crystal, symmetry, system, method, remark, CBM effective mass [m₀]
Y3Sc2InN6, No. 10, -0.75% uniaxial strain along [100], PBE, -, 0.26
Cs2YAgF6, No. 225, -, r2SCAN, -, 0.54
ordered GeS0.25Se0.75, No. 6, +0.5% uniaxial strain along [010], rev-vdW-DF2, -, 0.24
SrAl2ZrO6, No. 121, at 5 GPa, LDA, -, 1.24
ordered Mg0.5Zn0.5O, No. 31, -, SCAN, -, 0.29
K2LiVS4, No. 70, -1% biaxial strain in the (001) plane, LDA, -, 1.37
Ca2ZnH6, No. 139, -, PBEsol, -, 0.45
Ga2PAs, Cmm2, "-3% uniaxial strain along [100], other dimensions held", LDA, -, 0.17
ordered W0.5Mo0.5Te2, No. 164, -0.75% biaxial strain in the (0001) plane, rev-vdW-DF2, -, 0.47
CaBi2SnO6, No. 148, +1.5% biaxial strain in the (0001) plane, PBE, doubtful, 0.74
ordered Sn0.5Ge0.25Si0.25O2, No. 35, -1% biaxial strain in the (001) plane, AM05, -, 0.21
ordered Mg0.4Zn0.6O, No. 12, +1.5% shear strain between [010] and [100], PBE, -, 0.24